| Crystal | Symmetry | Method | Remark | Formation energy [eV per atom] |
|---|---|---|---|---|
| Cd3SnZnTe5 | R3m | DFT-PBEsol | - | -0.26 |
| RuCo<sub>3</sub>Y<sub>2</sub>Ge<sub>4</sub> | P-4m2 | SCAN | doubtful: it includes the strain energy of another functional's geometry | -0.69 |
| MoNb<sub>3</sub>N<sub>3</sub> | Immm | r2SCAN+rVV10 | - | -1.03 |
| CoFe | R-3m | SevenNet-l3i5 (machine-learned potential) | - | -0.11 |
| Sr2AgO2I | R-3m | vdW-DF | - | -2.22 |
| LiLaCaSSe<sub>2</sub> | Cmcm | PET-MAD-S 1.6 (machine-learned potential) | - | -2.07 |
| USr<sub>2</sub>P<sub>2</sub>O<sub>10</sub> | C2/m | DFT-PBEsol | - | -2.88 |
| Cs<sub>2</sub>S<sub>5</sub> | C2/m | DFT-PBEsol | - | -0.62 |